Simulation summary

At the DFT-r2SCAN level, Hf2ZrFe4As4 (hafnium zirconium iron arsenide) (space group Pm) shows a largest spin magnetic moment in an atom-centered sphere of 2.59 μ_B.
At the r2SCAN+U level, Ni3PtO2(BO3)2 (space group C2/m) shows a largest spin magnetic moment in an atom-centered sphere of 1.71 μ_B.
At the r2SCAN+U level, Tl3Cu2O4 (thallium copper oxide) (space group C2/c) shows a largest spin magnetic moment in an atom-centered sphere of 0.60 μ_B and a stabilization energy of the best altermagnetic state over the best competing magnetic state of -28 meV per magnetic atom.
At the DFT-r2SCAN level, SrZnF5 (strontium zinc fluoride) (space group C2/c) shows a largest spin magnetic moment in an atom-centered sphere of 0.31 μ_B and a stabilization energy of the best altermagnetic state over the best competing magnetic state of -9.5 meV per magnetic atom.
At the r2SCAN+U level, Na2ZnNiF6 (sodium zinc nickel fluoride) (space group P21/c) shows a largest spin magnetic moment in an atom-centered sphere of 1.75 μ_B, an avg. spin splitting (VBM − 1 eV to VBM) of 0.009 eV, an average spin splitting in the lowest 1 eV of unoccupied states of 0.003 eV and a stabilization energy of the best altermagnetic state over the best competing magnetic state of -0.1 meV per magnetic atom.
At the DFT-r2SCAN level, Na2LiMnH6 (sodium lithium manganese hydride) (space group Fm-3m) shows a largest spin magnetic moment in an atom-centered sphere of 1.56 μ_B.
At the r2SCAN+rVV10 level, KAu2UI8 (potassium gold uranium iodide) (space group P-1) shows a largest spin magnetic moment in an atom-centered sphere of 1.64 μ_B.
According to r2SCAN+U, Bi2NiTeO8 (space group Cmmm) has a largest spin magnetic moment in an atom-centered sphere of 1.70 μ_B.
At the r2SCAN+rVV10 level, CuMnInTe3 (copper manganese indium telluride) (space group Cm) shows a largest spin magnetic moment in an atom-centered sphere of 4.31 μ_B.
According to r2SCAN+U+rVV10, CoSb2O3Br2 (space group P-1) has a largest spin magnetic moment in an atom-centered sphere of 2.55 μ_B.
According to DFT-r2SCAN, intermetallic VPd4Al (space group P4/mmm) has a largest spin magnetic moment in an atom-centered sphere of 1.72 μ_B.
At the r2SCAN+U level, SrLaNiRuO6 (space group Pc) shows a largest spin magnetic moment in an atom-centered sphere of 1.68 μ_B and a stabilization energy of the best altermagnetic state over the best competing magnetic state of -14 meV per magnetic atom.
According to r2SCAN+U, Na2TiCl4 (space group Pbam) has a largest spin magnetic moment in an atom-centered sphere of 1.57 μ_B and a stabilization energy of the best altermagnetic state over the best competing magnetic state of -7.8 meV per magnetic atom.
At the r2SCAN+U level, CaFe2(PO4)2(OH) (space group Pbam) shows a largest spin magnetic moment in an atom-centered sphere of 3.99 μ_B and a stabilization energy of the best altermagnetic state over the best competing magnetic state of -4.0 meV per magnetic atom.
According to r2SCAN+U, V4O7F5 (space group P1) has a largest spin magnetic moment in an atom-centered sphere of 0.70 μ_B.
At the DFT-r2SCAN level, Cr3Fe3SiAs2 (space group P-62m) shows a largest spin magnetic moment in an atom-centered sphere of 2.88 μ_B.
According to DFT-r2SCAN, La3CrIn3Ge2 (lanthanum chromium indium germanide) (space group P-62m) has a largest spin magnetic moment in an atom-centered sphere of 3.64 μ_B.
According to DFT-r2SCAN, Y2FeAl3 (space group P63/mmc) has a largest spin magnetic moment in an atom-centered sphere of 2.77 μ_B and a stabilization energy of the best altermagnetic state over the best competing magnetic state of -50 meV per magnetic atom.
At the r2SCAN+U level, MnPtF6 (space group R-3) shows a largest spin magnetic moment in an atom-centered sphere of 4.20 μ_B.
According to r2SCAN+rVV10, AuV2Te6 (gold vanadium telluride) (space group C2/m) has a largest spin magnetic moment in an atom-centered sphere of 1.87 μ_B.
According to DFT-r2SCAN, CuMgO2 (space group Cmme) has a largest spin magnetic moment in an atom-centered sphere of 0.55 μ_B and a stabilization energy of the best altermagnetic state over the best competing magnetic state of -36 meV per magnetic atom.
At the r2SCAN+U level, Co3Mn3Ti2O16 (cobalt manganese titanium oxide) (space group Cm) shows a largest spin magnetic moment in an atom-centered sphere of 2.61 μ_B.
At the r2SCAN+rVV10 level, Cs3NpS4 (space group Cmmm) shows a largest spin magnetic moment in an atom-centered sphere of 2.38 μ_B.
According to r2SCAN+U+rVV10, Tl2PbMnCl6 (space group P-1) has a largest spin magnetic moment in an atom-centered sphere of 4.46 μ_B.
Experimentally, MnCuSb (F-43m) has an ordered moment of 3.9 μB (cubic, for Mn, 4.2 K). At the DFT-r2SCAN level, semi-Heusler MnCuSb shows a largest spin magnetic moment in an atom-centered sphere of 4.20 μ_B.
According to DFT-r2SCAN, K2NaCuF6 (potassium sodium copper fluoride) (space group Fm-3m) has a largest spin magnetic moment in an atom-centered sphere of 1.22 μ_B.
According to r2SCAN+U, ZnMnO2 (zinc manganese oxide) (space group Pna21) has a largest spin magnetic moment in an atom-centered sphere of 4.03 μ_B, an avg. spin splitting (VBM − 1 eV to VBM) of 0.014 eV, an average spin splitting in the lowest 1 eV of unoccupied states of 0.00 eV and a stabilization energy of the best altermagnetic state over the best competing magnetic state of 14 meV per magnetic atom.
According to DFT-r2SCAN, Cr3GeN (space group Cmcm) has a largest spin magnetic moment in an atom-centered sphere of 2.48 μ_B and a stabilization energy of the best altermagnetic state over the best competing magnetic state of -118 meV per magnetic atom.
According to r2SCAN+U, La2ZnVO6 (space group P21/c) has a largest spin magnetic moment in an atom-centered sphere of 0.77 μ_B and a stabilization energy of the best altermagnetic state over the best competing magnetic state of -0.9 meV per magnetic atom.
According to r2SCAN+rVV10, FeVSe2 (iron vanadium selenide) (space group P21/c) has a largest spin magnetic moment in an atom-centered sphere of 2.93 μ_B and a stabilization energy of the best altermagnetic state over the best competing magnetic state of -170 meV per magnetic atom.
According to DFT-r2SCAN, Li2PuPN (space group I4/mcm) has a largest spin magnetic moment in an atom-centered sphere of 3.73 μ_B.
According to r2SCAN+U, CsFeMo2O8 (cesium iron molybdenum oxide) (space group P-3m1) has a largest spin magnetic moment in an atom-centered sphere of 4.05 μ_B.